{"formula": "(101̄1)-oriented hcp Rh surface", "sg": "P6₃/mmc, No. 194", "case": "film thickness 8.2 Å", "xc": "DFT-PBEsol", "work function φ [eV]": 5.24, "experimental value": "Rh (Fm-3m): work function = 4.65 eV"}
{"formula": "(110)-oriented B2 PdAl surface", "sg": "Pm3̄m, No. 221", "case": "film thickness 12.9 Å", "xc": "optB88-vdW", "work function φ [eV]": 4.71}
{"formula": "(112̄0)-oriented Co2 Pd1 surface", "sg": "P3̄m1, No. 164", "case": "film thickness 5.1 Å", "xc": "DFT-PBEsol", "work function φ [eV]": 4.59}
{"formula": "Au", "case": "(111)-oriented film, thickness ~9 Å, In replacing the outermost Au atoms", "xc": "DFT-PBE", "work function φ [eV]": 4.10}
{"formula": "(001)-oriented rock-salt LuN surface", "case": "film thickness 11.7 Å", "xc": "DFT-PBEsol", "work function φ [eV]": 3.16}
{"formula": "TiHfCN", "sg": "R3m", "case": "(11-20) surface, 7.8 Å film", "xc": "DFT-PBEsol", "work function φ [eV]": 3.38}
{"formula": "(001)-oriented Ge2 Pt1 surface", "sg": "Pnnm, No. 58", "case": "film thickness 11.7 Å", "xc": "DFT-PBEsol", "work function φ [eV]": 4.63}
{"formula": "ordered Ta₀.₈Nb₀.₂C", "case": "(100)-oriented film, ~9 Å thick ({211} of the parent cubic lattice)", "xc": "DFT-PBE", "work function φ [eV]": 4.19}
{"formula": "(110)-oriented alpha′-FeCo surface", "case": "film thickness 7.9 Å", "xc": "DFT-PBEsol", "work function φ [eV]": 5.01}
{"formula": "(010)-oriented Co1 Fe3 surface", "sg": "Cmmm, No. 65", "case": "film thickness 4.0 Å", "xc": "DFT-PBE", "work function φ [eV]": 4.76}
{"formula": "(100)-oriented Ba1 Mg1 Si1 surface", "sg": "P4/nmm, No. 129", "case": "film thickness 9.2 Å", "xc": "WC", "work function φ [eV]": 2.52}
{"formula": "TaTe4", "sg": "P4/mcc", "case": "(110) surface, 13.8 Å film", "xc": "DFT (r2SCAN)", "work function φ [eV]": 3.95}